{"formula": "Si dangling bond (backed by two O and one Si) with As in place of the Si near the interface of SiO2 on Si(001) (model 2)", "case": "0.9 Å into the amorphous SiO2 from interface 1", "xc": "HISS", "remark": "one site in one model; the defect moves or rebonds away from this site; not checked against measurements", "passivation reaction energy (negative if exothermic) exchanging atoms with grey As and Si (Fermi level at mid-gap of Si) [eV]": 2.62}